{"compound": "(100)-oriented intermetallic ScHfCu surface", "space_group": "No. 129", "system": "7.8 Å thick", "method": "WC", "work function [eV]": 3.0}